Computed values

## trigonal As2LaNi2Zn (P-3m1, no. 164), constrained to the MgLaNi2As2 lattice
DFT (r2SCAN) results
calculated band gap: 0.0 eV

## orthorhombic IrRu3 (Cmmm, no. 65)
DFT-PBEsol results
volume: 14 Å³/atom